Computed values

Calculations on RhRb2Br2F4 (I4/mmm, No. 139) with DFT (r2SCAN) yield a net spin moment of 0.11 μ_B/atom.
With DFT (r2SCAN), we obtain for ZnVZr2N (P4/mmm, No. 123) a reflectance at 450 nm of 54 %, a reflectance at 550 nm of 53 %, a reflectance at 633 nm of 56 % and a reflectance at 650 nm of 55 %.
Calculations on Ti2GaSr3O9 (P-3m1, No. 164) with DFT (r2SCAN) yield an ε_2 at 3 eV excluding the intraband (Drude) term of 0.04 and an ε_2 at 5 eV excluding the intraband (Drude) term of 5.0.
Calculations on CuCoTi2 (P4/mmm, No. 123) with DFT (r2SCAN) yield a shear modulus of 67.6 GPa, an E-modulus of 176 GPa, a transverse contraction ratio of 0.30, a calculated density of 6.52 g/cm3, a bulk modulus −V(∂P/∂V) of 150 GPa and a universal elastic anisotropy index of 0.49.